Computed values

- Ru replacing Al at the coincidence interface of RhAl(110) with O-terminated α-quartz SiO2(0001), one solute atom per 1.25 nm², matched at 10:6 surface cells, rotated by 0°, SiO2 strained by 0.9% and -1.1%: RPBE (remark: not checked against measurements; an idealized interface, with no sites tried inside the SiO2; the partner has distorted) minimum segregation energy over all sites, relative to a substitutional site in bulk RhAl (negative if bound) -0.29 eV
- RhAl (CsCl prototype), Σ5 (310)[001] symmetric tilt GB, Nb on Al site, substituting on the most open Al site, one solute atom per 0.84 nm²: DFT-r2SCAN (remark: not checked against measurements) segregation energy relative to a substitutional site in bulk RhAl (negative = favorable segregation) -1.13 eV